Simulation summary

LDA predicts that TiPtSe3Te (space group P3m1) has a density of states within about 0.2 eV of the Fermi level of 0.435 states/eV per atom.
HSE06 gives Ta₄Nb₄MnFe (space group Cmmm) (uniaxially strained by +2.4% along [010], zero transverse strain) a density of states within about 0.2 eV of the Fermi level of 0.561 states/eV per atom and a uniaxial stress, positive in tension of 6.327 GPa.